At the DFT (r2SCAN) level, interstitial C solute at the asymmetric 52.2° Σ75 (3 -4 0)/(2 -11 10) boundary in fcc Cu (ML-potential energy ranking 64 of 70 (1 = lowest energy), solute loading 1.04 atoms per nm²) (remark: may depend on the cell's size) shows a shortest C–Cu interatomic distance of 1.93 Å, a Bader charge of the C solute of -0.97 e and a Voronoi volume of the C solute of 8.0 Å3.